GeBiSbTe4 in I-4m2 was studied in LDA (remark: doubtful: it includes the strain energy of another functional's geometry), where its enthalpy of formation equals 0.01 eV per atom.
monoclinic Pt3SSe4Te in Cm, No. 8 was studied in GGA-PBE (remark: doubtful: it includes the strain energy of another functional's geometry), where its enthalpy of formation equals -0.08 eV per atom.
Within optB88-vdW, PdS2 in P-3m1 (remark: doubtful: it includes the strain energy of another functional's geometry) is found to have an enthalpy of formation of -0.33 eV per atom. As measured, PdS2 (Pbca) has a formation enthalpy of -81.2 kJ/mol, or -0.281 eV/atom (298 K).
monoclinic SnReS2Se2 in P2/m, No. 10 was studied in rev-vdW-DF2, where its enthalpy of formation equals -0.29 eV per atom.